DFT results

Crystal; Symmetry; Method; avg. Im ε_inter for λ from 800 to 2500 nm
Zr6RhGa; R-3; r²SCAN; 56
CrWV2; Immm; r²SCAN; 37
Al2MnCe; Cmcm; r²SCAN; 33
BaRhIrCu; R3m; r²SCAN; 17
AlTi2B2; P4/mbm; r²SCAN; 24
PtSc6As2S3; C2/m; r²SCAN; 23
IrVTa2; P42/mmc; r²SCAN; 56
Ga5IrY3; P-62m; r²SCAN; 25